Simulation summary

[revM06] Al5NP3As (R3m, no. 160): theoretical E_g^dir = 2.195 eV
[DD-r²SCANH] IrRbSe2 (R-3m, no. 166): theoretical E_g^dir = 1.975 eV